- Ga8As7P (space group P3m1), -2.4% biaxial strain in the (0001) plane: PET-MAD-S 1.6+D3(BJ) (machine-learned potential) strain energy 13.60 meV per atom, mean biaxial stress (tension positive) -4.332 GPa
- tetragonal ZrOS, -3% uniaxial strain along [110]: DFT (PBE) strain energy 10.40 meV per atom, uniaxial stress (+ tensile, − compressive) -8.243 GPa
- K1 Sb1 Se2 (space group No. 13), -1.5% biaxial strain in the (100) plane: PET-MAD-S 1.6 (machine-learned potential) strain energy 1.249 meV per atom, mean biaxial stress (tension positive) -0.396 GPa
- Cl4 Cr3 In1 O4, two-dimensional structure, +1.5% biaxial strain in its plane: PET-OMat-S (machine-learned potential) strain energy 4.538 meV per atom, average in-plane stress (tensile positive) 2.120 N/m
- Sn5Ge3Si2 (space group Cm), +1% biaxial strain in the (001) plane: GFN1-xTB (tight binding) strain energy 1.611 meV per atom, mean biaxial stress (tension positive) 0.919 GPa
- Si3 Sn1 (space group No. 115), -1.6% biaxial strain in the (001) plane: GFN1-xTB (tight binding) strain energy 4.047 meV per atom, mean biaxial stress (tension positive) -1.730 GPa
- Mo1 Se4 W1 (space group No. 187), +2.25% biaxial strain in the (0001) plane, other dimensions held: PET-OMAD-S+D3(BJ) (machine-learned potential) strain energy 14.75 meV per atom, mean biaxial stress (tension positive) 5.336 GPa
- Ge1 Si6 Sn5 (space group No. 156), -3% biaxial strain in the (0001) plane: DFT (PBE) strain energy 22.87 meV per atom, mean biaxial stress (tension positive) -4.712 GPa
- W3Ge2Si4 (space group Cm), +0.75% biaxial strain in the (100) plane: PET-OMat-S (machine-learned potential) strain energy 2.332 meV per atom, mean biaxial stress (tension positive) 3.415 GPa
- As2 Co1 Mn1 Sr1 (space group No. 119), +0.8% biaxial strain in the (001) plane: DFT (PBEsol) (remark: doubtful) strain energy -1.175 meV per atom
- Hf1 Si4 Ti3 (space group No. 11), -1.5% uniaxial strain along [100]: MACE-MPA-0 (machine-learned potential) strain energy 2.807 meV per atom, uniaxial stress (+ tensile, − compressive) -3.894 GPa
- Al2 C3 Hf5 (space group No. 166), -2.4% biaxial strain in the (0001) plane: SevenNet-0 (machine-learned potential) strain energy 12.61 meV per atom, mean biaxial stress (tension positive) -5.392 GPa
- NiWNb2Mo4 (space group P4/mmm), +1.5% biaxial strain in the (001) plane: PET-MAD-S 1.6 (machine-learned potential) strain energy 6.275 meV per atom, mean biaxial stress (tension positive) 4.188 GPa
- WMoS4, sheet, +1% biaxial strain in its plane: DFT (PBE) strain energy 2.799 meV per atom, average in-plane stress (tensile positive) 1.633 N/m
- Co1 Ni1 Si4 (space group No. 166), +3% biaxial strain in the (0001) plane, other dimensions held: CHGNet 0.3.0 (machine-learned potential) strain energy 21.86 meV per atom, mean biaxial stress (tension positive) 7.625 GPa
- Ga1 In1 O6 Sc2 (space group No. 146), +1.5% biaxial strain in the (0001) plane: MACE-MPA-0 (machine-learned potential) strain energy 5.418 meV per atom, mean biaxial stress (tension positive) 4.830 GPa
- wurtzite SiC, -1% biaxial strain in the (0001) plane: GFN1-xTB (tight binding) strain energy 3.542 meV per atom, mean biaxial stress (tension positive) -5.082 GPa
- Cu7 In1 O4 (space group No. 10), +3% biaxial strain in the (100) plane: DFT (PBE) strain energy 4.023 meV per atom, mean biaxial stress (tension positive) 1.508 GPa
- N3 Ti1 Zr2 (space group No. 11), +2% biaxial strain in the (010) plane, other dimensions held: SevenNet-0 (machine-learned potential) strain energy 15.99 meV per atom, mean biaxial stress (tension positive) 10.60 GPa
- Bi1 Ge1 S4 Sb1 (space group No. 160), +2% biaxial strain in the (0001) plane, other dimensions held: rev-vdW-DF2 strain energy 6.516 meV per atom, mean biaxial stress (tension positive) 2.230 GPa
- Ir1 Si2 Tb1 (space group No. 71), -3% uniaxial strain along [100], other dimensions held: PET-OMat-S (machine-learned potential) strain energy 11.97 meV per atom, uniaxial stress (+ tensile, − compressive) -7.207 GPa
- Hf3ZrMo8 (space group R3m), +0.8% biaxial strain in the (0001) plane: PET-OMAD-S (machine-learned potential) strain energy 1.494 meV per atom, mean biaxial stress (tension positive) 1.677 GPa
- Hf3TaTi2N6 (space group C2/m), -1.5% biaxial strain in the (001) plane: PET-OMAD-S (machine-learned potential) strain energy 8.453 meV per atom, mean biaxial stress (tension positive) -8.600 GPa
- Ge7 Si1 (space group No. 25), +3% biaxial strain in the (100) plane: GFN1-xTB (tight binding) strain energy 16.42 meV per atom, mean biaxial stress (tension positive) 3.537 GPa
- CdSnSi2O6 (space group C2/c), +2.4% biaxial strain in the (001) plane: SevenNet-l3i5 (machine-learned potential) strain energy 6.474 meV per atom, mean biaxial stress (tension positive) 3.015 GPa
- B1 C2 N1 (space group No. 17), -1.6% biaxial strain in the (010) plane: PBE0 (remark: doubtful: it includes the strain energy of another functional's geometry) strain energy 5.948 meV per atom
- cubic BaZrO₃, +1.6% uniaxial strain along [111], other dimensions held: rigid-ion Morse (force field) strain energy 3.346 meV per atom, uniaxial stress (+ tensile, − compressive) 4.478 GPa
- Sn3SiGe4 (space group Cm), -1% biaxial strain in the (001) plane: WC strain energy 1.760 meV per atom, mean biaxial stress (tension positive) -1.039 GPa
- S3 Sb2 (space group No. 62), -0.75% uniaxial strain along [010]: PBE+D3(BJ) strain energy 0.338 meV per atom, uniaxial stress (+ tensile, − compressive) -0.618 GPa
- TiW4Ru5 (space group P4/mmm), +0.8% biaxial strain in the (001) plane: PET-MAD-S 1.6 (machine-learned potential) strain energy 2.529 meV per atom, mean biaxial stress (tension positive) 3.543 GPa
- ScInN2 (space group P4/mmm), +0.5% uniaxial strain along [110]: DFT (PBEsol) strain energy 0.218 meV per atom, uniaxial stress (+ tensile, − compressive) 1.307 GPa
- Ba1 O6 Sr1 Ti2 (space group No. 6), +2.4% biaxial strain in the (001) plane, other dimensions held: rigid-ion Morse (force field) (remark: doubtful) strain energy 15.20 meV per atom, mean biaxial stress (tension positive) 7.633 GPa